Crystal, Space group, Case, Method, Trap level E_t − E_v (2+/0) [eV], Trap depth E_c − E_t (2+/0) [eV], Acceptor ionization energy (0/-) [eV], Trap depth E_c − E_t (0/-) [eV]
triclinic C10H12CdN4O4, P-1, "V_{O}, Wyckoff site 2i, x = 0.13, y = 0.29, z = 0.89", r2SCAN+rVV10 with HSE06 band edges, 1.63, 3.30, 4.15, 0.78